{"formula": "Pd impurity in the (111) Σ7 twist grain boundary of FCC Cu", "case": "lowest-energy site, one solute atom per 1.16 nm²", "xc": "DFT-r2SCAN", "shortest Pd–Cu interatomic distance involving the solute [Å]": 2.41, "Bader charge of the Pd solute [e]": -0.38, "V_Vor(Pd solute) [Å³]": 12.7}